tetradymite-type Sb2SeTe2 in R-3m, sheet, 3 layers; PBE+D3(BJ); mean nearest-neighbour distance: 2.984 angstrom; distance between the outermost atomic planes: 26.68 angstrom; average layer spacing d_avg: 9.817 angstrom